| Compound | Case | Functional | Remark | Arrhenius activation energy for molecular desorption (250 °C) [eV] | log10 A (s⁻¹), molecular desorption, 250 °C | lg(k_des/s⁻¹), molecular desorption, T = 150 °C | lg(k_des/s⁻¹), molecular desorption, T = 250 °C | lg(k_des/s⁻¹), molecular desorption, T = 350 °C |
|---|---|---|---|---|---|---|---|---|
| bare TiN(100) | bis(ethylcyclopentadienyl)ruthenium adsorbed on a full inhibitor layer of 1,2-ethanedithiol (bound by ethanedithiol → C2H5S2* + ½ H2; 3.4 per nm²), 1.78 nm² cell | transition-state theory on r2SCAN+rVV10 | not checked against measurements; the reference layer relaxed to a lower form; with estimated vibrations | 0.76 | 18.2 | 9.2 | 11.0 | 12.1 |